GW (G₀W₀@HSE06) predicts that V_Ti⁰ in orthorhombic TiYNO₂ (I2₁2₁2₁, no. 24) (40-atom cell) has a calculated energy of the lowest unoccupied state relative to the highest occupied state of 1.827 eV.